Calculated properties

HfSnPtS<sub>6</sub> [P3m1] by r2SCAN+D3(BJ) => hole conductivity effective mass (directional harmonic mean) 1.336 m_e
Sr<sub>4</sub>GaSi<sub>3</sub> [Pmm2] by PET-MAD-S 1.6 (machine-learned potential) => V/N 28 Å3/atom
ordered Hg<sub>0.125</sub>Cd<sub>0.375</sub>Zn<sub>0.5</sub>Te [R3m] by DFT (r2SCAN) => calculated E<sub>g</sub> 0.9 eV
NiCo<sub>3</sub>B<sub>2</sub> [Fmm2] by DFT-PBEsol => formation energy -0.3 eV per atom
Al4SiO8 [C2/m] by MACE-MPA-0 (machine-learned potential) => incompressibility 187 GPa [experiment: Al4SiO8 (mullite, Pbam): bulk modulus 166.5 GPa (single crystal, 298 K, derived from single-crystal elastic constants, resonant ultrasound spectroscopy)]
CaMn<sub>2</sub>O<sub>5</sub> [Pmmn] by DFT-PBEsol => largest local spin magnetic moment μ<sub>spin</sub> 2.145 Bohr magnetons
Mn3NP [Cmcm], spins alternating (100) planes by OFR2 (remark: doubtful: it includes the strain energy of another functional's geometry) => E − E<sub>FM</sub> (FM-initialized reference) 12.60 meV per Mn atom
SnMoS<sub>4</sub>, 2D form by hybrid DFT (HSE06) => calculated lowest direct bandgap 0.416 eV